DFT results

[DFT-PBEsol] alpha-cristobalite SiO2 (101) surface carrying 4.9 × 10¹⁴ single silanols/cm², band of the O-H stretch of hydrogen-bonded OH bonded to Si (2 modes per cell) at the reacting site before the step Hf-O-H* + SiH(NMe2)3 → Hf-O-SiH(NMe2)2* + HNMe2 (earlier: HfCl4 binds at O-H and loses Cl as HCl, then H2O replaces the grafted group's Cl with OH, releasing HCl (three times)), 1.6 nm² supercell: mean length of the stretching bonds = 1.004 Å